Simulation summary

## BePb3S2Te2 (R3m)
r2SCAN results
theoretical density: 5.896 g/cm^3
avg. NN distance rNN: 2.634 Å
a: 4.151 Å
cell parameter along the c axis: 53.78 Å
avg. NN distance at the Pb site (4 neighbors): 3.005 Å